With rev-vdW-DF2, we obtain for MoH2 on Si-terminated h-MoSi2(10-11) (remark: the surface itself rearranges; an adsorbed atom has sunk below the surface) a shortest Mo–Si bond length between adsorbate and surface of 2.35 Å, a shortest bond from adsorbate Mo to surface Mo of 2.60 Å, a shortest H–Si bond length between adsorbate and surface of 1.88 Å, a shortest H–Mo bond length between adsorbate and surface of 1.84 Å and a length of the longest Mo-H bond within the adsorbed species of 1.91 Å.